Relaxed structures from a DFT study of Ni2Si (Pnma); Co2Si-type structure, axes b < a < c, in shear on (101) along [010]

They can include metastable forms, forms that only their symmetry keeps from distorting, and reference structures, such as a clean host or a free molecule. Many lattices were held, and may come from another functional.

The crystal (Ni2Si), relaxed in r2SCAN with its shear strain held at 1.4% and its other strains free:
{"group": "P-1", "cell": {"a": 3.697, "b": 4.935, "c": 7.003, "alpha": 89.95, "beta": 89.47, "gamma": 89.39}, "sites": [["Ni", "2i", 0.2474, 0.0426, 0.7054], ["Ni", "2i", 0.2497, 0.5426, 0.7946], ["Ni", "2i", 0.251, 0.1703, 0.0599], ["Ni", "2i", 0.2527, 0.6704, 0.4402], ["Si", "2i", 0.2491, 0.7101, 0.1145], ["Si", "2i", 0.2497, 0.2102, 0.3854]]}

The crystal (Ni2Si), relaxed in r2SCAN with its shear strain held at 3.5% and its other strains free:
{"group": "P-1", "cell": {"a": 3.7, "b": 4.936, "c": 7.002, "alpha": 89.71, "beta": 88.67, "gamma": 88.49}, "sites": [["Ni", "2i", 0.2438, 0.0422, 0.7056], ["Ni", "2i", 0.2495, 0.5422, 0.7948], ["Ni", "2i", 0.2524, 0.1703, 0.0601], ["Ni", "2i", 0.2561, 0.6709, 0.4403], ["Si", "2i", 0.2475, 0.7098, 0.1141], ["Si", "2i", 0.2493, 0.2107, 0.3854]]}

The crystal (Ni2Si), relaxed in r2SCAN with its shear strain held at 7% and its other strains free:
{"group": "P-1", "cell": {"a": 3.715, "b": 4.939, "c": 7.0, "alpha": 89.01, "beta": 87.32, "gamma": 86.98}, "sites": [["Ni", "2i", 0.2384, 0.0412, 0.7058], ["Ni", "2i", 0.2502, 0.5412, 0.7955], ["Ni", "2i", 0.2549, 0.1705, 0.0607], ["Ni", "2i", 0.2613, 0.6726, 0.4406], ["Si", "2i", 0.2442, 0.7091, 0.1131], ["Si", "2i", 0.249, 0.2124, 0.3852]]}

The crystal (Ni2Si), relaxed in r2SCAN with its shear strain held at 10.5% and its other strains free:
{"group": "P-1", "cell": {"a": 3.736, "b": 4.944, "c": 6.999, "alpha": 88.05, "beta": 86.01, "gamma": 85.45}, "sites": [["Ni", "2i", 0.2325, 0.0396, 0.7062], ["Ni", "2i", 0.2515, 0.5401, 0.796], ["Ni", "2i", 0.2583, 0.1712, 0.0618], ["Ni", "2i", 0.2668, 0.6757, 0.4407], ["Si", "2i", 0.2399, 0.7078, 0.1112], ["Si", "2i", 0.249, 0.2152, 0.3852]]}

The crystal (Ni2Si), relaxed in r2SCAN with its shear strain held at 14% and its other strains free:
{"group": "P-1", "cell": {"a": 3.771, "b": 4.947, "c": 6.991, "alpha": 86.94, "beta": 84.89, "gamma": 83.78}, "sites": [["Ni", "2i", 0.2268, 0.0364, 0.708], ["Ni", "2i", 0.2516, 0.5372, 0.7962], ["Ni", "2i", 0.2641, 0.1736, 0.0644], ["Ni", "2i", 0.2739, 0.6815, 0.4402], ["Si", "2i", 0.2346, 0.7073, 0.1082], ["Si", "2i", 0.2485, 0.2191, 0.3866]]}

The crystal (Ni2Si), relaxed in r2SCAN with its shear strain held at 21% and its other strains free:
{"group": "P-1", "cell": {"a": 3.877, "b": 4.955, "c": 6.922, "alpha": 84.66, "beta": 83.35, "gamma": 79.9}, "sites": [["Ni", "2i", 0.2178, 0.0255, 0.7155], ["Ni", "2i", 0.2497, 0.5271, 0.7929], ["Ni", "2i", 0.2792, 0.1799, 0.0729], ["Ni", "2i", 0.2935, 0.7068, 0.4349], ["Si", "2i", 0.2223, 0.7096, 0.0972], ["Si", "2i", 0.2429, 0.2369, 0.3951]]}

The crystal (Ni2Si), relaxed in r2SCAN with its shear strain held at 19.25% and its other strains free:
{"group": "P-1", "cell": {"a": 3.841, "b": 4.96, "c": 6.949, "alpha": 85.28, "beta": 83.67, "gamma": 80.93}, "sites": [["Ni", "2i", 0.2197, 0.0285, 0.7127], ["Ni", "2i", 0.2501, 0.5302, 0.7944], ["Ni", "2i", 0.2753, 0.178, 0.0702], ["Ni", "2i", 0.2877, 0.6979, 0.4368], ["Si", "2i", 0.2256, 0.7088, 0.1006], ["Si", "2i", 0.2456, 0.2306, 0.392]]}

The crystal (Ni2Si), relaxed in r2SCAN with its shear strain held at 17.5% and its other strains free:
{"group": "P-1", "cell": {"a": 3.812, "b": 4.955, "c": 6.975, "alpha": 85.79, "beta": 83.94, "gamma": 81.98}, "sites": [["Ni", "2i", 0.2223, 0.0327, 0.7104], ["Ni", "2i", 0.2517, 0.534, 0.7957], ["Ni", "2i", 0.2712, 0.1761, 0.0675], ["Ni", "2i", 0.2821, 0.6906, 0.4389], ["Si", "2i", 0.2285, 0.7076, 0.1042], ["Si", "2i", 0.2473, 0.2254, 0.389]]}

The crystal (Ni2Si), relaxed in PBEsol with its shear strain held at 1.4% and its other strains free:
{"group": "P-1", "cell": {"a": 3.703, "b": 4.92, "c": 7.009, "alpha": 89.95, "beta": 89.49, "gamma": 89.38}, "sites": [["Ni", "2i", 0.2473, 0.0422, 0.7074], ["Ni", "2i", 0.2497, 0.5421, 0.7926], ["Ni", "2i", 0.2511, 0.1715, 0.0604], ["Ni", "2i", 0.2526, 0.6716, 0.4397], ["Si", "2i", 0.2489, 0.7082, 0.1132], ["Si", "2i", 0.2497, 0.2084, 0.3867]]}

The crystal (Ni2Si), relaxed in PBEsol with its shear strain held at 3.5% and its other strains free:
{"group": "P-1", "cell": {"a": 3.708, "b": 4.921, "c": 7.008, "alpha": 89.73, "beta": 88.73, "gamma": 88.44}, "sites": [["Ni", "2i", 0.2433, 0.0418, 0.7076], ["Ni", "2i", 0.2494, 0.5417, 0.7929], ["Ni", "2i", 0.253, 0.1717, 0.0606], ["Ni", "2i", 0.2564, 0.6722, 0.4398], ["Si", "2i", 0.2472, 0.708, 0.1129], ["Si", "2i", 0.2493, 0.2088, 0.3867]]}

The crystal (Ni2Si), relaxed in PBEsol with its shear strain held at 7% and its other strains free:
{"group": "P-1", "cell": {"a": 3.723, "b": 4.923, "c": 7.004, "alpha": 89.05, "beta": 87.47, "gamma": 86.87}, "sites": [["Ni", "2i", 0.2371, 0.0404, 0.7081], ["Ni", "2i", 0.2496, 0.5404, 0.7934], ["Ni", "2i", 0.2564, 0.1722, 0.0614], ["Ni", "2i", 0.2624, 0.6742, 0.44], ["Si", "2i", 0.2436, 0.7075, 0.1116], ["Si", "2i", 0.2488, 0.2104, 0.3868]]}

The crystal (Ni2Si), relaxed in PBEsol with its shear strain held at 10.5% and its other strains free:
{"group": "P-1", "cell": {"a": 3.747, "b": 4.927, "c": 6.996, "alpha": 88.16, "beta": 86.26, "gamma": 85.27}, "sites": [["Ni", "2i", 0.2308, 0.0383, 0.7089], ["Ni", "2i", 0.2502, 0.5385, 0.7939], ["Ni", "2i", 0.2607, 0.1735, 0.0628], ["Ni", "2i", 0.2687, 0.6778, 0.4399], ["Si", "2i", 0.2392, 0.7069, 0.1095], ["Si", "2i", 0.2486, 0.2131, 0.3873]]}

The crystal (Ni2Si), relaxed in PBEsol with its shear strain held at 14% and its other strains free:
{"group": "P-1", "cell": {"a": 3.782, "b": 4.931, "c": 6.984, "alpha": 87.18, "beta": 85.23, "gamma": 83.53}, "sites": [["Ni", "2i", 0.2252, 0.0349, 0.7105], ["Ni", "2i", 0.2501, 0.5355, 0.7936], ["Ni", "2i", 0.2671, 0.1761, 0.065], ["Ni", "2i", 0.2764, 0.6844, 0.4391], ["Si", "2i", 0.2337, 0.7067, 0.1063], ["Si", "2i", 0.2475, 0.2176, 0.3889]]}

The crystal (Ni2Si), relaxed in PBEsol with its shear strain held at 17.5% and its other strains free:
{"group": "P-1", "cell": {"a": 3.834, "b": 4.943, "c": 6.936, "alpha": 86.24, "beta": 84.68, "gamma": 81.45}, "sites": [["Ni", "2i", 0.2199, 0.027, 0.7139], ["Ni", "2i", 0.2447, 0.5281, 0.7915], ["Ni", "2i", 0.2756, 0.1796, 0.0694], ["Ni", "2i", 0.288, 0.6966, 0.4355], ["Si", "2i", 0.2284, 0.7091, 0.1001], ["Si", "2i", 0.2436, 0.2265, 0.3938]]}

The crystal (Ni2Si), relaxed in PBEsol with its shear strain held at 21% and its other strains free:
{"group": "P-1", "cell": {"a": 3.899, "b": 4.94, "c": 6.89, "alpha": 84.94, "beta": 83.84, "gamma": 79.53}, "sites": [["Ni", "2i", 0.2169, 0.0222, 0.7178], ["Ni", "2i", 0.2433, 0.5233, 0.7899], ["Ni", "2i", 0.282, 0.1817, 0.0741], ["Ni", "2i", 0.2982, 0.7109, 0.4326], ["Si", "2i", 0.2227, 0.7104, 0.0943], ["Si", "2i", 0.2386, 0.2379, 0.3986]]}

The crystal (Ni2Si), relaxed in PBEsol with its shear strain held at 15.75% and its other strains free:
{"group": "P-1", "cell": {"a": 3.805, "b": 4.938, "c": 6.962, "alpha": 86.71, "beta": 84.94, "gamma": 82.5}, "sites": [["Ni", "2i", 0.2225, 0.0311, 0.7121], ["Ni", "2i", 0.2473, 0.5319, 0.7927], ["Ni", "2i", 0.2714, 0.1778, 0.0671], ["Ni", "2i", 0.2816, 0.6896, 0.4376], ["Si", "2i", 0.2312, 0.7077, 0.1034], ["Si", "2i", 0.2461, 0.2212, 0.3911]]}

The crystal (Ni2Si), relaxed in RPBE with its shear strain held at 1.4% and its other strains free:
{"group": "P-1", "cell": {"a": 3.757, "b": 5.073, "c": 7.118, "alpha": 89.95, "beta": 89.45, "gamma": 89.41}, "sites": [["Ni", "2i", 0.2477, 0.04, 0.7028], ["Ni", "2i", 0.2496, 0.54, 0.7973], ["Ni", "2i", 0.251, 0.1688, 0.0604], ["Ni", "2i", 0.2525, 0.6689, 0.4396], ["Si", "2i", 0.2489, 0.7144, 0.1149], ["Si", "2i", 0.2497, 0.2145, 0.3851]]}

The crystal (Ni2Si), relaxed in RPBE with its shear strain held at 3.5% and its other strains free:
{"group": "P-1", "cell": {"a": 3.761, "b": 5.074, "c": 7.118, "alpha": 89.71, "beta": 88.64, "gamma": 88.51}, "sites": [["Ni", "2i", 0.2438, 0.0398, 0.7029], ["Ni", "2i", 0.2496, 0.5398, 0.7976], ["Ni", "2i", 0.2525, 0.1689, 0.0606], ["Ni", "2i", 0.2558, 0.6694, 0.4398], ["Si", "2i", 0.247, 0.7141, 0.1145], ["Si", "2i", 0.2496, 0.215, 0.385]]}

The crystal (Ni2Si), relaxed in RPBE with its shear strain held at 7% and its other strains free:
{"group": "P-1", "cell": {"a": 3.775, "b": 5.076, "c": 7.117, "alpha": 89.0, "beta": 87.29, "gamma": 87.01}, "sites": [["Ni", "2i", 0.2379, 0.0388, 0.7032], ["Ni", "2i", 0.2502, 0.539, 0.7983], ["Ni", "2i", 0.2555, 0.1692, 0.0614], ["Ni", "2i", 0.261, 0.6711, 0.4402], ["Si", "2i", 0.2432, 0.7133, 0.1134], ["Si", "2i", 0.2494, 0.2165, 0.3848]]}

The crystal (Ni2Si), relaxed in RPBE with its shear strain held at 10.5% and its other strains free:
{"group": "P-1", "cell": {"a": 3.798, "b": 5.079, "c": 7.115, "alpha": 88.06, "beta": 85.98, "gamma": 85.48}, "sites": [["Ni", "2i", 0.2325, 0.0374, 0.7037], ["Ni", "2i", 0.2513, 0.5379, 0.7991], ["Ni", "2i", 0.259, 0.1699, 0.0626], ["Ni", "2i", 0.2663, 0.6739, 0.4404], ["Si", "2i", 0.2387, 0.7123, 0.1117], ["Si", "2i", 0.2494, 0.2189, 0.3849]]}

The crystal (Ni2Si), relaxed in RPBE with its shear strain held at 14% and its other strains free:
{"group": "P-1", "cell": {"a": 3.829, "b": 5.085, "c": 7.114, "alpha": 86.97, "beta": 84.69, "gamma": 83.93}, "sites": [["Ni", "2i", 0.2278, 0.0356, 0.7042], ["Ni", "2i", 0.253, 0.5368, 0.7999], ["Ni", "2i", 0.2635, 0.1711, 0.0643], ["Ni", "2i", 0.2718, 0.6781, 0.4404], ["Si", "2i", 0.2332, 0.7116, 0.1095], ["Si", "2i", 0.2494, 0.2226, 0.3853]]}

The crystal (Ni2Si), relaxed in RPBE with its shear strain held at 17.5% and its other strains free:
{"group": "P-1", "cell": {"a": 3.868, "b": 5.092, "c": 7.102, "alpha": 85.76, "beta": 83.68, "gamma": 82.18}, "sites": [["Ni", "2i", 0.2243, 0.0327, 0.7063], ["Ni", "2i", 0.2535, 0.5344, 0.7996], ["Ni", "2i", 0.2703, 0.1737, 0.0674], ["Ni", "2i", 0.2794, 0.6859, 0.4394], ["Si", "2i", 0.2269, 0.7121, 0.1059], ["Si", "2i", 0.2485, 0.2287, 0.3871]]}

The crystal (Ni2Si), relaxed in RPBE with its shear strain held at 21% and its other strains free:
{"group": "P-1", "cell": {"a": 3.93, "b": 5.087, "c": 7.062, "alpha": 84.75, "beta": 83.14, "gamma": 80.04}, "sites": [["Ni", "2i", 0.22, 0.0266, 0.7116], ["Ni", "2i", 0.2505, 0.5281, 0.7968], ["Ni", "2i", 0.2789, 0.178, 0.0728], ["Ni", "2i", 0.2907, 0.7012, 0.436], ["Si", "2i", 0.221, 0.7138, 0.0991], ["Si", "2i", 0.2444, 0.238, 0.3933]]}

The crystal (Ni2Si), relaxed in RPBE with its shear strain held at 24.5% and its other strains free:
{"group": "P-1", "cell": {"a": 4.048, "b": 5.053, "c": 6.951, "alpha": 82.75, "beta": 82.12, "gamma": 78.09}, "sites": [["Ni", "2i", 0.2211, 0.0229, 0.7207], ["Ni", "2i", 0.2478, 0.5222, 0.7916], ["Ni", "2i", 0.284, 0.1784, 0.0808], ["Ni", "2i", 0.2969, 0.7254, 0.4303], ["Si", "2i", 0.2167, 0.7128, 0.09], ["Si", "2i", 0.2396, 0.2579, 0.402]]}

The crystal (Ni2Si), relaxed in RPBE with its shear strain held at 18.76% and its other strains free:
{"group": "P-1", "cell": {"a": 3.889, "b": 5.091, "c": 7.089, "alpha": 85.44, "beta": 83.53, "gamma": 81.38}, "sites": [["Ni", "2i", 0.2223, 0.03, 0.7083], ["Ni", "2i", 0.2518, 0.5317, 0.7986], ["Ni", "2i", 0.2739, 0.1755, 0.0695], ["Ni", "2i", 0.2835, 0.6913, 0.4382], ["Si", "2i", 0.2248, 0.7127, 0.1033], ["Si", "2i", 0.2474, 0.2315, 0.3896]]}
